Task: estimate the DFT (r2SCAN) result for a randomly mixed alloy of Cr2Ga0.25Al0.75C (P6_3/mmc, #194).
Answer: mean atomic volume 11.3 Å3/atom

Q: What does hybrid DFT (HSE06) give for a randomly mixed alloy of Sc2Te1.875Se1.125 (Fddd, #70)?
A: The theoretical fundamental gap including spin–orbit effects is 0.54 eV and the theoretical bowing constant of the band gap is 0.44 eV.